Computed values

B2 Be1 O4 (space group Pc), gap: HSE06, wavelength: 589, thickness: 500; r²SCAN with independent particles and HSE06's gap, where absorption reaches 1 per μm (remark: by direct transitions alone, 0.44 eV above the indirect gap); photon energy at α = 1 × 10⁴ cm⁻¹ 10.82 eV
wurtzite MgTe, gap: G0W0, wavelength: 589, thickness: 500; r²SCAN+rVV10 with independent particles and G0W0's gap, where absorption reaches 1 per μm; photon energy at α = 1 × 10⁴ cm⁻¹ 4.16 eV
C28H2O10N28S4 (space group P-1), gap: HSE06, wavelength: 589, thickness: 500; r²SCAN with independent particles and HSE06's gap, where absorption reaches 1 per μm (remark: 1.19 eV above the gap); photon energy at α = 1 × 10⁴ cm⁻¹ 2.86 eV
Bi1 Fe1 O6 Sr2 (space group P21/c), gap: HSE06, wavelength: 589, thickness: 500; r²SCAN+U with independent particles and HSE06's gap, where absorption reaches 1 per μm (remark: 0.52 eV above the gap); photon energy at α = 1 × 10⁴ cm⁻¹ 2.46 eV
F3 Mn1 (space group C2/c), gap: HSE06, wavelength: 589, thickness: 500; r²SCAN+U with independent particles and HSE06's gap, where absorption reaches 1 per μm; photon energy at α = 1 × 10⁴ cm⁻¹ 2.38 eV